Simulation summary

| formula | space group | system | functional | remark | defect formation enthalpy ΔHf [eV] |
|---|---|---|---|---|---|
| Sc3Hf5N8 | R-3m, #166 | Sc_Hf^× center (site 2 of 3), 32-atom host supercell, chemical potentials taken from the elemental phases | DFT-HSE06 | doubtful: it includes the strain energy of another functional's geometry | -0.84 |
| FeRh4ZnIn2 | P4/mmm, #123 | v_Rh^× center, 32-atom host supercell, chemical potentials taken from the elemental phases | DFT-PBEsol | - | 1.14 |
| ZrMo3S7Te | P3m1, #156 | v_S^× center (site 6 of 7), 36-atom host supercell, chemical potentials taken from the elemental phases | vdW-DF2 | doubtful: it includes the strain energy of another functional's geometry | 2.92 |
| BaCaGa2Si2 | P63/mmc, #194 | v_Ca^× center, 36-atom host supercell, chemical potentials taken from the elemental phases | DFT-HSE06 | doubtful: it includes the strain energy of another functional's geometry | 2.40 |
| Hf4SSe6Te | P3m1, #156 | v_Se^× center (site 1 of 6), 36-atom host supercell, chemical potentials taken from the elemental phases | MACE-MPA-0 (machine-learned potential) | doubtful: it includes the strain energy of another functional's geometry | 2.80 |
| Ga2AlN3 | Cc | neutral Ga vacancy (site 1 of 2), 36-atom cell, from the pure elements | PET-OMat-S (machine-learned potential) | - | 7.25 |
| Sr2SnO4 | Pbam, #55 | v_Sr^× center, 28-atom host supercell, chemical potentials taken from the elemental phases | DFT-r2SCAN | - | 9.09 |
| Zr5Ti3N8 | P2/m, #10 | Ti_Zr^× center (site 3 of 3), 32-atom host supercell, chemical potentials taken from the elemental phases | DFT-r2SCAN | - | 0.21 |